DFT results

With r²SCAN, we obtain for the tetragonal CdS (1 1 0) surface (P4₂/mnm) (12.5 Å thick) a surface energy per unit area of 1.16 J/m^2.
With HSE06, we obtain for the (010) surface of NiSnSb (Pmn21) (10.9 Å film) (remark: doubtful: it includes the strain energy of another functional's geometry) a surface energy per unit area of 1.28 J/m^2.
With r²SCAN, we obtain for the hexagonal RuSc₆P₂ (101̄0) surface (P6̄2m) (18.5 Å thick) a surface energy per unit area of 0.92 J/m^2.
Calculations on the (100) surface of Ca2Ag (I4/mmm) (7.3 Å film) with r²SCAN+SOC (remark: doubtful: it includes the strain energy of another functional's geometry) yield a surface energy per unit area of 0.75 J/m^2.